First-principles data

formula & symmetry & system & method & result \\
\hline
B2 NiAl & Pm$\bar{3}$m & - & WC & N(E) within ~0.2 eV of E$_F$ 0.423 states/eV per atom; mean Fermi speed 6.942 10⁵ m/s \\
PtNiGe$_2$ & Pmn2$_1$ & applied [010]–[001] shear of +1.8% & DFT-PBEsol & N(E) within ~0.2 eV of E$_F$ 0.299 states/eV per atom; E$_{strained}$ − E$_{unstrained}$ 1.463 meV per atom; shear stress τ 1.771 GPa \\
Ge$_3$C & C2/m & - & DFT-PBE & N(E) within ~0.2 eV of E$_F$ 0.073 states/eV per atom \\
NbTa2CN2 & P-6m2 & on the lattice of NbW2CN2 & revPBE & N(E) within ~0.2 eV of E$_F$ 0.361 states/eV per atom \\